rhombohedral Y$_3$Mg$_2$Sb$_3$O$_{14}$ (R-3m), free holes; r2SCAN with spin–orbit coupling; S (300 K, doping 1e+18 cm⁻³): 740 uV/K; S (300 K, doping 1e+19 cm⁻³): 542 uV/K; S (300 K, doping 1e+20 cm⁻³): 344 uV/K; S (300 K, doping 1e+21 cm⁻³): 157 uV/K
orthorhombic Rb$_3$PS$_4$ (Pnma); r2SCAN and r2SCAN+rVV10; static dielectric constant: 7
MgCdS2 (P3m1), holes; r2SCAN with spin–orbit coupling; S (600 K, doping 1e+18 cm⁻³): 697 uV/K; S (600 K, doping 1e+19 cm⁻³): 499 uV/K; S (600 K, doping 1e+20 cm⁻³): 303 uV/K; S (600 K, doping 1e+21 cm⁻³): 124 uV/K
CuIn2PS2 (I-4m2), electrons; r2SCAN with spin–orbit coupling (remark: The undoped crystal's own electrons and holes change the coefficient by 10 μV/K or more up to 10¹⁸ per cm³ at 600 K and up to 10¹⁹ at 900 K, and the second set's often at heavier doping and lower temperature too. Those values hang on the gap, and on giving electrons and holes the same relaxation time. r2SCAN usually makes a gap too narrow. HSE06 gives these bands a gap of 0.97 eV); maximum S²σ/τ at 900 K for abs(S) ≥ 100 μV/K: 5.7 ×10¹⁰ W/(m K² s)